When a vacancy of S next to a vacancy of W in 2H-WS2 in P63/mmc (2H polytype, at the measured lattice, charge 0) is calculated with r2SCAN (remark: such values missed their lab check, which had only other elements), the initial-state S 2p core-level binding energy shift relative to the pristine crystal for an atom 0.1 Å from the defect center is 0.28 eV, the W 4f core-electron binding energy shift ΔCEBE referenced to defect-free bulk (initial-state model, mean of 2 atoms at a distance of 2.2 Å from the defect centre) is 0.23 eV, the S 2p core-electron binding energy shift ΔCEBE referenced to defect-free bulk (initial-state model, mean of 4 atoms at a distance of 3.1 Å from the defect centre) is -0.87 eV, the S 2p core-electron binding energy shift ΔCEBE referenced to defect-free bulk (initial-state model, mean of 4 atoms at a distance of 3.5 Å from the defect centre) is 0.08 eV, the S 2p core-electron binding energy shift ΔCEBE referenced to defect-free bulk (initial-state model, mean of 4 atoms at a distance of 4.0 Å from the defect centre) is 0.29 eV and the initial-state W 4f core-level binding energy shift relative to the pristine crystal for an atom 4.2 Å from the defect center is 0.18 eV.